First-principles data

Formula & Symmetry & Theory & Average volume per atom [Å^3/atom] \\
\hline
tetragonal Pd4Ag3Hg & P4/mmm & DFT-r2SCAN & 16.4 \\